DFT results

YSc4 [I4/mmm] | HSE | N(E) within ~0.4 eV of E<sub>F</sub> 1.450 states/eV per atom
W6As11Br [Cm] | GGA-PBEsol | N(E) within ~0.4 eV of E<sub>F</sub> 0.502 states/eV per atom
In<sub>2</sub>BiSe<sub>4</sub> [Imma] | GGA-PBEsol | N(E) within ~0.4 eV of E<sub>F</sub> 0.254 states/eV per atom
Y<sub>2</sub>TaNbSi<sub>2</sub> [P-4m2], Y<sub>i</sub><sup>×</sup> center, simulation box of 24 atoms | r2SCAN-L | N(E) within ~0.4 eV of E<sub>F</sub> 0.603 states/eV per atom
NiSb<sub>2</sub> [Pa-3], B<sub>i</sub><sup>×</sup> center, simulation box of 24 atoms | HSE | N(E) within ~0.4 eV of E<sub>F</sub> 0.289 states/eV per atom
Sc<sub>2</sub>MnPt<sub>9</sub> [P4/mmm] | GGA-PBEsol | N(E) within ~0.4 eV of E<sub>F</sub> 0.698 states/eV per atom | spin polarisation near the Fermi level 18.05 % | largest atomic spin magnetic moment 3.763 μ_B
Zn<sub>2</sub>Ga [I4/mmm], Cd<sub>Ga</sub> center, 1/9 substitution | HISS | N(E) within ~0.4 eV of E<sub>F</sub> 0.195 states/eV per atom
VNi<sub>2</sub>Si<sub>3</sub> [R3m], Si<sub>Ni</sub><sup>×</sup> center (next to 5 Si and 3 V), simulation box of 24 atoms | r2SCAN+rVV10 | N(E) within ~0.4 eV of E<sub>F</sub> 0.512 states/eV per atom